## FrYSe2 [R-3m, no. 166], -1.6% uniaxial strain parallel to [11-20]
HSE06 results
volume: 33.1 Å³/atom

## K4SnGeSe2Te2 [Pm, no. 6]
HSE06 results
calculated smallest direct gap: 1.762 eV